{"compound": "CaNiN", "space_group": "P42/mmc", "system": "(101) surface, no spin", "method": "DFT-PBEsol", "surface energy σ [J m-2]": 1.5}
{"compound": "Ba3Cd2Sc2As2O5", "space_group": "I4/mmm", "system": "(103) surface", "method": "DFT-r2SCAN", "surface energy σ [J m-2]": 0.8}
{"compound": "(011)-oriented NaHgBi surface", "space_group": "Pnma, #62", "method": "r2SCAN+rVV10", "remark": "perhaps lowered by a distortion", "surface energy σ [J m-2]": 0.4}
{"compound": "(111)-oriented FeAl2Ge surface", "space_group": "P42/mnm, #136", "system": "different surface termination", "method": "DFT-r2SCAN", "surface energy σ [J m-2]": 1.2}
{"compound": "(110)-oriented Y3ThFe6Rh2Ge8 surface", "space_group": "Cm, #8", "method": "DFT-r2SCAN", "surface energy σ [J m-2]": 1.4}
{"compound": "La14Cr14O39", "space_group": "C2", "system": "(10-1) surface", "method": "r2SCAN+U", "remark": "may be polar", "surface energy σ [J m-2]": 1.5}
{"compound": "(11-20)-oriented lithium hexafluoroarsenate surface", "space_group": "R-3, #148", "method": "DFT-r2SCAN", "surface energy σ [J m-2]": 0.2}
{"compound": "(001)-oriented RbTiF4 surface", "space_group": "P4/nmm, #129", "method": "DFT-r2SCAN", "surface energy σ [J m-2]": 0.4}
{"compound": "(100)-oriented NaBaGeTaO6 surface", "space_group": "F-43m, #216", "method": "DFT-r2SCAN", "remark": "may be polar", "surface energy σ [J m-2]": 1.2}
{"compound": "(210)-oriented Cd8O7Te surface", "space_group": "Fm-3m, #225", "method": "DFT-r2SCAN", "remark": "perhaps lowered by a distortion", "surface energy σ [J m-2]": 0.2}
{"compound": "(210)-oriented germanium(IV) nitride surface", "space_group": "P-43m, #215", "method": "DFT-r2SCAN", "surface energy σ [J m-2]": 1.8}
{"compound": "(22-1)-oriented VSiO3 surface", "space_group": "C2/c, #15", "method": "r2SCAN+U", "surface energy σ [J m-2]": 1.3}
{"compound": "hexagonal FeInO3", "space_group": "P63/mmc", "system": "(21-30) surface", "method": "r2SCAN+U+rVV10", "surface energy σ [J m-2]": 1.6}
{"compound": "(100)-oriented Fe2ZnGa surface", "space_group": "P4/mmm, #123", "method": "DFT-r2SCAN", "surface energy σ [J m-2]": 1.8}
{"compound": "(111)-oriented K3LiGe4 surface", "space_group": "Pnma, #62", "method": "DFT-r2SCAN", "surface energy σ [J m-2]": 0.3}
{"compound": "(10-14)-oriented calcite-type ferric borate surface", "method": "r2SCAN+U", "surface energy σ [J m-2]": 0.9}
{"compound": "(30-34)-oriented Ra2Ba3AuSb3 surface", "space_group": "P63/mcm, #193", "method": "DFT-r2SCAN", "surface energy σ [J m-2]": 0.5}
{"compound": "ScBePS", "space_group": "P3m1", "system": "(01-11) surface", "method": "r2SCAN+rVV10", "remark": "may be polar", "surface energy σ [J m-2]": 1.0}
{"compound": "(001)-oriented Zr3Co surface", "space_group": "Cmcm, #63", "system": "spin polarization neglected", "method": "DFT-PBEsol", "surface energy σ [J m-2]": 1.9}
{"compound": "(110)-oriented Fe15Pd surface", "space_group": "Pm-3m, #221", "method": "DFT-r2SCAN", "surface energy σ [J m-2]": 2.4}
{"compound": "(110)-oriented manganese(II) sulfide surface", "space_group": "Ibam, #72", "method": "DFT-r2SCAN", "surface energy σ [J m-2]": 0.5}
{"compound": "(110)-oriented ScTi4Mn2 surface", "space_group": "I4/mmm, #139", "method": "DFT-r2SCAN", "surface energy σ [J m-2]": 1.7}
{"compound": "(201)-oriented alpha-arsenic tritelluride surface", "method": "DFT-r2SCAN", "surface energy σ [J m-2]": 0.1}
{"compound": "Mn3AlB", "space_group": "Pm-3m", "system": "(100) surface", "method": "DFT-r2SCAN", "surface energy σ [J m-2]": 1.6}
{"compound": "Fe7Al", "space_group": "R-3m", "system": "(11-20) surface", "method": "DFT-r2SCAN", "surface energy σ [J m-2]": 2.4}
{"compound": "NaAu3Sn4", "space_group": "P63mc", "system": "(20-21) surface", "method": "DFT-r2SCAN", "remark": "perhaps lowered by a distortion", "surface energy σ [J m-2]": 0.5}
{"compound": "CaBe5P4", "space_group": "R3m", "system": "(11-20) surface", "method": "DFT-r2SCAN", "surface energy σ [J m-2]": 0.6}
{"compound": "CaSiO3", "space_group": "R-3", "system": "(10-10) surface", "method": "DFT-r2SCAN", "surface energy σ [J m-2]": 0.4}
{"compound": "Fe2Pd3CuAl6", "space_group": "P-3m1", "system": "(01-14) surface", "method": "DFT-PBEsol", "surface energy σ [J m-2]": 1.7}
{"compound": "(120)-oriented Ca4CoN4 surface", "space_group": "I4/m, #87", "method": "DFT-r2SCAN", "remark": "perhaps lowered by a distortion", "surface energy σ [J m-2]": 0.5}
{"compound": "(213)-oriented BaNi2N2 surface", "space_group": "I4/mcm, #140", "method": "DFT-r2SCAN", "surface energy σ [J m-2]": 0.8}
{"compound": "(20-21)-oriented V2Mn3Ga surface", "space_group": "P-3m1, #164", "method": "DFT-r2SCAN", "surface energy σ [J m-2]": 2.0}